gaseous MoCl4, name: molybdenum tetrachloride by PBE0-D3(BJ)//ωB97X-D3(BJ) (remark: not checked against measurements) => first vertical ionization energy 8.98 eV, AIE 8.80 eV, EA_vert 1.91 eV, adiabatic electron affinity (AEA) 2.69 eV, vertical detachment energy (VDE) of the anion 3.34 eV
gaseous HfCl4(AsH3), name: (arsine)tetrachlorohafnium by r2SCAN-D4//ωB97X-D3(BJ) (remark: not checked against measurements) => first vertical ionization energy 9.90 eV, AIE 9.37 eV, EA_vert 0.60 eV, adiabatic electron affinity (AEA) 1.11 eV, vertical detachment energy (VDE) of the anion 1.86 eV
gaseous XeF, name: xenon monofluoride by PBE0-D3(BJ)//ωB97X-D3(BJ) (remark: not checked against measurements) => first vertical ionization energy 11.92 eV, AIE 10.65 eV, EA_vert 2.77 eV, adiabatic electron affinity EA_ad (anion fragments into a weakly bound complex) 3.13 eV, vertical electron detachment energy of the weakly bound anionic fragment complex 3.35 eV
gaseous BCl2(PH3), name: dichloro(phosphine)boron by PBE0-D3(BJ)//ωB97X-D3(BJ) (remark: not checked against measurements) => first vertical ionization energy 6.72 eV, AIE 6.27 eV, EA_vert 0.16 eV, adiabatic electron affinity (AEA) 0.86 eV, vertical detachment energy (VDE) of the anion 2.98 eV
gaseous CoMe(CO), name: carbonyl(methyl)cobalt by B2GP-PLYP-D3(BJ)//ωB97X-D3(BJ) (remark: not checked against measurements) => first vertical ionization energy 8.89 eV, AIE 8.36 eV, EA_vert 0.34 eV
gaseous SiF2ClBr, name: bromochlorodifluorosilane by CCSD(T)//ωB97X-D3(BJ) => first vertical ionization energy 11.83 eV, AIE 11.39 eV
gaseous CuCp(SMe2), name: (cyclopentadienyl)(dimethyl sulfide)copper by B2GP-PLYP-D3(BJ)//ωB97X-D3(BJ) (remark: not checked against measurements; the double hybrid and the other functionals disagree) => first vertical ionization energy 7.78 eV, vertical electron detachment energy of the weakly bound anionic fragment complex 3.96 eV
gaseous Zn(OiPr), name: isopropoxozinc by PBE0-D3(BJ)//ωB97X-D3(BJ) (remark: not checked against measurements) => first vertical ionization energy 8.17 eV, EA_vert 1.35 eV, adiabatic electron affinity (AEA) 1.63 eV, vertical detachment energy (VDE) of the anion 1.87 eV